First-principles data

Ba3Si4 (space group P42/mnm), (100) surface, ending in half a plane of Ba over Si
functional: r²SCAN
remark: The ionisation energy lies outside the usual range, so it may be wrong
workfunction: 1.61 eV